r2SCAN gives CdPb3S3Se (R3m) a lattice constant a of 4.165 Å, a lattice parameter c of 40.91 Å, a mass per unit volume of 7.369 g cm⁻³ and a ⟨dNN⟩ of 2.917 Å.

GFN1-xTB (tight binding) gives tungstenite (tungsten(IV) sulfide) (No. 194) (applied [1-100]–[0001] shear of +3.6%) an energy relative to the unstrained structure of 0.805 meV per atom and a shear stress component of 0.387 GPa.

r2SCAN gives Ti3HfO8 (No. 8) (+2% biaxial strain in (100), no Poisson relaxation) an energy relative to the unstrained structure of 12.87 meV per atom and a mean in-plane normal stress in the tension-positive convention of 8.347 GPa.

r2SCAN predicts that TaNiSr2O6 (No. 225) (FM) has a formation energy per atom of -2.78 eV per atom.